{"formula": "SrAuCd", "sg": "Pnma", "xc": "r2SCAN", "elastic stiffness constant C44 [GPa]": 28.3, "elastic stiffness constant C55 [GPa]": 16.7, "elastic stiffness constant C66 [GPa]": 22.8}
{"formula": "Ca3Mn2WO9", "sg": "No. 14", "xc": "r2SCAN+U shifted to the HSE06 gap", "refractive index extrapolated to infinite wavelength": 2.45, "high-frequency dielectric constant": 5.98, "refractive index at 589 nm": 2.73, "double refraction at long wavelengths": 0.067, "refractive-index anisotropy at 589 nm": 0.798, "direct absorption onset at α = 1 μm⁻¹ [eV]": 1.75}
{"formula": "Li12UN6", "sg": "No. 148", "xc": "r2SCAN", "average net Bader charge per Li atom [e]": 0.85, "average net Bader charge per U atom [e]": 2.37, "average net Bader charge per N atom [e]": -2.10}
{"formula": "ordered W0.5Mo0.5SeS", "sg": "No. 156", "xc": "r2SCAN+rVV10 shifted to the HSE06 gap", "refractive index extrapolated to infinite wavelength": 3.51, "high-frequency dielectric constant": 12.3, "refractive index at 589 nm": 4.39, "double refraction at long wavelengths": 0.751, "refractive-index anisotropy at 589 nm": 1.563, "direct absorption onset at α = 1 μm⁻¹ [eV]": 1.83}
{"formula": "DyFe2SiC", "sg": "No. 63", "xc": "r2SCAN", "product of resistivity and electron mean free path along the least favourable axis [×10⁻¹⁶ Ω m²]": 39.9}
{"formula": "V3Cr2Rh", "sg": "No. 123", "xc": "r2SCAN", "L*": 81, "CIE a*": 0.00, "colour coordinate b*": -1, "C* value in CIELAB color space": 1}
{"formula": "AuSnIrSe3", "sg": "No. 63", "xc": "r2SCAN", "ε_2^inter(3 eV)": 13, "ε_2^inter(5 eV)": 8.7}
{"formula": "Hg3GaI", "sg": "No. 1", "xc": "r2SCAN+rVV10", "average atomic basin volume of mercury from Bader analysis [Å^3]": 27.9, "average atomic basin volume of gallium from Bader analysis [Å^3]": 18.6, "average atomic basin volume of iodine from Bader analysis [Å^3]": 38.2}
{"formula": "LiTlGa2Cl8", "sg": "No. 148", "xc": "r2SCAN+rVV10", "EFG tensor eigenvalue V_zz for Ga [×10²¹ V/m²]": 0.067, "η_Q(Ga)": 0.00, "Ga quadrupolar coupling constant C_Q (absolute value) [MHz]": 0.276, "highest nuclear quadrupole resonance frequency of gallium [MHz]": 0.138}
{"formula": "LaIrZnGe2", "sg": "No. 119", "xc": "r2SCAN", "N_5d(E_F) of La in states/(eV·La atom)": 0.62, "N_4f(E_F) of La in states/(eV·La atom)": 0.073, "N_5d(E_F) of Ir in states/(eV·Ir atom)": 0.88, "N_3d(E_F) of Zn in states/(eV·Zn atom)": 0.021, "N_4s(E_F) of Ge in states/(eV·Ge atom)": 0.031, "N_4p(E_F) of Ge in states/(eV·Ge atom)": 0.28}
{"formula": "MnH2I5", "sg": "No. 1", "xc": "r2SCAN+U+rVV10", "effective mass of electrons at an angle of 19° to the crystallographic b axis [m₀]": 0.58, "m_e* (7° from [001]) [m₀]": 5.0}
{"formula": "Cu13MnSn3S16", "sg": "No. 218", "xc": "r2SCAN", "density of states at the Fermi energy including spin-orbit interaction [per eV per atom]": 0.39}
{"formula": "MgInSn", "sg": "No. 10", "xc": "r2SCAN", "σ_abs/V for a small spherical nanoparticle in water at λ = 400–700 nm [μm²/μm³]": 8.2, "σ_abs/V for a small spherical nanoparticle in water at λ = 700–1350 nm [μm²/μm³]": 1.1}
{"formula": "rubidium copper trifluoride", "sg": "No. 140", "xc": "r2SCAN+U", "EFG tensor eigenvalue V_zz for Rb [×10²¹ V/m²]": 0.023, "η_Q(Rb)": 0.00, "Rb quadrupolar coupling constant C_Q (absolute value) [MHz]": 0.075, "highest nuclear quadrupole resonance frequency of rubidium [MHz]": 0.037, "EFG tensor eigenvalue V_zz for Cu [×10²¹ V/m²]": -20.2, "η_Q(Cu)": 0.43}
{"formula": "NaPd6Si4", "sg": "No. 187", "xc": "r2SCAN", "ε_2^inter(3 eV)": 13, "ε_2^inter(5 eV)": 5.9}
{"formula": "Ba2IrCu", "sg": "No. 38", "xc": "r2SCAN", "plasma energy ħω_p [eV]": 1.60, "rms Fermi velocity ⟨v_F²⟩^(1/2) [×10⁵ m/s]": 3.82, "electrical resistivity times electron MFP [×10⁻¹⁶ Ω m²]": 81.1, "min. plasma freq. [eV]": 1.06, "largest principal value of ω_p [eV]": 2.24, "best-axis ρλ [×10⁻¹⁶ Ω m²]": 45.4}